{"compound": "F-covered amorphous HfO₂ (6.7 F atoms/nm²)", "system": "ligand transfer F* + TiCl4 → Cl* + TiFCl3, which hands Cl to a top Hf atom (originally bonded to 5 F and 1 O), periodic surface cell, 1.19 nm² in area", "method": "transition-state theory on RPBE//r2SCAN+rVV10", "remark": "r2SCAN+rVV10 missed its lab check on barriers; a higher saddle may lie on the way; a lower path may exist; much of the barrier may be the way back from a partly reacted state; one patch of a glass that a learned potential made; the barrier may be largely the molecule's release from another site; the products lie above the transition state; the surface is metastable, as it has a lower form; this method's largest rise lies between other states", "log10 of the rate of crossing the barrier in s⁻¹ (from the gas at 1 Torr, per free site, 150 °C)": -5.0, "log10 of the rate of crossing the barrier in s⁻¹ (from the gas at 1 Torr, per free site, 250 °C)": -3.9, "log10 of the rate of crossing the barrier in s⁻¹ (from the gas at 1 Torr, per free site, 350 °C)": -3.0}
{"compound": "polar dissociation of an isolated IrOF molecule to IrO⁺ and F⁻ by electron impact", "method": "PBE0-D3(BJ)//ωB97X-D3(BJ)", "remark": "not checked against measurements", "thermochemical threshold energy at 0 K [eV]": 11.06}
{"compound": "InP(110) + 5.4 Cl/nm² (adsorbed on the bare surface)", "system": "removal of one surface atom as InCl3(g), periodic surface cell, 1.47 nm² in area", "method": "rev-vdW-DF2//r2SCAN+rVV10", "remark": "not checked against measurements; a rebuilt layer, which a real surface needn't reach; an upper bound", "removal energy (at the easiest site found, with any ligands taken from the surface) [eV]": 2.72}
{"compound": "Si(100)-p(2×2) (clean, buckled dimers)", "system": "surface Si atom (bonded to 3 Si, and to Al of the adsorbate; 0.2 Å below the adsorbate-free surface's top heavy atom) beside intact adsorbed AlMe2(OiPr), at a coverage of 0.85/nm²", "method": "r2SCAN ΔSCF on r2SCAN+rVV10 geometries", "remark": "its lab check passed, but had no case like this; at best metastable, as a reacted form is lower", "core-level Si 2p3/2 binding energy (from the vacuum level of the adsorbate-free surface, calibrated to one measured line) [eV]": 103.83, "core-level Si 2p3/2 binding-energy shift (relative to the substrate's own line) [eV]": -0.42, "initial-state part of the Si 2p3/2 shift (relative to the substrate's own line) [eV]": -0.46, "final-state (screening) part of the Si 2p3/2 shift (relative to the substrate's own line) [eV]": 0.04}
{"compound": "amorphous Ga2O3", "system": "H atom (neighbours Ga at 1.61 Å (which has 3 O), Ga at 1.77 Å (5 O); nearest O at 2.33 and 2.56 Å) at an O vacancy holding one H (charge +1; as H on metal; the missing O was bonded to 3 Ga; nearest metals Ga at 1.7 Å, Ga at 1.9 Å, Ga at 2.1 Å, Ga at 3.3 Å and Ga at 3.4 Å)", "method": "LAK on r2SCAN geometries", "remark": "such values missed their lab check, which had only other elements; a learned potential made the glass", "quadrupole coupling C_Q of ²H [MHz]": 0.085, "field-gradient asymmetry η": 0.42}
{"compound": "the gas-phase ligand exchange SiH2I2 + Al(C2H5)3 → SiHI2CH2CH3 + AlH(C2H5)2", "method": "CCSD(T)//ωB97X-D3(BJ)", "remark": "not checked against measurements", "reaction enthalpy at 298 K [kJ/mol]": -24.8}
{"compound": "the reaction Ir(hfac)* → Ir(CF3C(O)CC(CF3)O)* + H* on Ir(111)", "system": "hfac: hexafluoroacetylacetonate", "method": "harmonic transition-state theory on r2SCAN+rVV10//rev-vdW-DF2", "remark": "the same calculation in rev-vdW-DF2 missed its lab check on barriers", "log10 of the forward rate constant in s⁻¹ (200 °C)": 3.4, "log10 of the forward rate constant in s⁻¹ (300 °C)": 5.0, "log10 of the forward rate constant in s⁻¹ (400 °C)": 6.1, "log10 of the backward rate constant in s⁻¹ (300 °C, per site at unit coverages)": 1.2}
{"compound": "the gas-phase reaction AsH2(iBu) → AsH3 + Me2C=CH2", "method": "ωB97M(2)//PBE0-D3(BJ)", "remark": "not checked against measurements", "activation enthalpy at 298 K (one step) [kJ/mol]": 269.0}
{"compound": "aqueous In-N scission with HF as the etching species (In(OH)₂(H₂O)-NH₂ cluster for InN)", "system": "pathway with the entering group first bound to the metal, at 1 M etchant with 3 more explicit waters", "method": "ωB97M-V/SMD//B3LYP-D4", "remark": "this method missed its lab check; includes the metal's uptake of water; the metal may hold too few waters", "Gibbs energy of the reactant complex relative to the separated reactants (25 °C) [kJ/mol]": -32.6, "Gibbs energy of the first transition state relative to the separated reactants (In-F forms, 25 °C) [kJ/mol]": -9.7, "Gibbs energy of the intermediate relative to the separated reactants (with the bond whole and a new group other than water on the metal, 25 °C) [kJ/mol]": -41.5, "Gibbs energy of the second transition state relative to the separated reactants (In-N breaks, 25 °C) [kJ/mol]": 8.2, "Gibbs energy of the product complex relative to the separated reactants (25 °C) [kJ/mol]": -8.4}
{"compound": "N-terminated rock-salt TaN(111) / C11b MoSi2(110) junction", "system": "lower crystal first, 7:3 ratio of surface cells, max. strain 2.6%, 19° between close-packed directions of adjacent crystals", "method": "LAK + Landauer transport", "remark": "the same calculation in r2SCAN missed its lab check on sharp joins of pure metals; an idealized interface; sensitive to the cell, as the crystal has few channels", "specific resistance [fΩ m²]": 27.7, "mean electron reflection probability (incident from the lower TaN) [%]": 98.2, "mean electron reflection probability (incident from the upper MoSi2) [%]": 71.2, "Landauer conductance per area [×10¹⁵ S/m²]": 0.03053}
{"compound": "zinc-blende GaAs", "space_group": "F4̄3m, cubic", "system": "arsenic-site fluorine, charge state +2, off-center F, free-carrier scattering neglected, defect concentration 1×10²⁰ cm⁻³", "method": "HSE06 (partly with r2SCAN force constants) + T-matrix and Boltzmann transport", "remark": "the same calculation in r2SCAN missed its lab check on dopants that give free carriers; the defect's scattering is probably a little low", "reduction of the lattice thermal conductivity at 300 K [%]": 59, "added thermal resistivity at 300 K [m K/kW]": 31}
{"compound": "an isolated pair of neutral H and Y atoms", "system": "lowest electronic state found, head-on collision, by centre-of-mass energy", "method": "scalar-relativistic r2SCAN", "remark": "not checked against measurements", "distance of closest approach (at 1000 eV) [Å]": 0.1792, "distance of closest approach (at 3000 eV) [Å]": 0.0947}
{"compound": "gaseous SiHF2Cl", "system": "name: chlorodifluorosilane", "method": "ωB97M-V//ωB97X-D3(BJ)", "remark": "the ion is at best metastable", "adiabatic electron affinity [eV]": -0.19}
{"compound": "rutile TiO₂ with 1 Ti replaced by Gd and 1 O by F in a supercell of 8 formula units", "system": "most favorable arrangement found, P1 symmetry, no external stress", "method": "HSE06 on r2SCAN+rVV10 geometries", "remark": "not checked against measurements; 4f levels left out", "theoretical band gap [eV]": 3.81}
{"compound": "α-cristobalite SiO2(101) with 4.9 single silanols per nm²", "system": "reaction Hf-O-H* + ZnEt2 → Hf-O-ZnEt* + C2H6 (next cycle's ligand exchange; following O-H* + HfCl4 → O-HfCl3* + HCl and then O-HfCl3* + H2O → O-HfCl2(OH)* + HCl and then O-HfCl2(OH)* + H2O → O-HfCl(OH)2* + HCl and then O-HfCl(OH)2* + H2O → O-Hf(OH)3* + HCl; the grafted Hf is bonded to one O and one OH of the surface), 1.63 nm² cell", "method": "RPBE//r2SCAN+rVV10", "remark": "r2SCAN+rVV10 missed its lab check on barriers", "activation barrier (from the adsorbed state) [eV]": 0.49, "transition-state energy (relative to the separated reactants) [eV]": 1.02, "reverse barrier (from the adsorbed products) [eV]": 1.69, "overall barrier (largest rise from any state to a later one, desorption included) [eV]": 1.02}
{"compound": "gas-phase reaction Al(CH3CH(CH2)CH3)2Cp → AlH(CH3CH(CH2)CH3)Cp + CH3C(CH2)CH3", "method": "RPBE//PBE0-D3(BJ)", "remark": "the same calculation in ωB97M-V missed its lab check", "reaction enthalpy at 298 K [kJ/mol]": 53.5}